First-principles data

CaCr<sub>2</sub>O<sub>4</sub> (calcium chromite) [C2/m] by r²SCAN+U → calculated band gap 3.26 eV
ReTa<sub>2</sub>Si [P4<sub>2</sub>/n], non-spin-polarized by r2SCAN → calculated band gap 0.00 eV
SiO<sub>2</sub> (silicon(IV) oxide) [Ia-3] by r²SCAN0 → calculated band gap 9.02 eV; vs observed: SiO2 (quartz, P3121): band gap = 9.0 eV (approximate)
KPO<sub>3</sub> (potassium metaphosphate) [Pbcm], non-spin-polarized by r²SCAN0 → calculated band gap 8.67 eV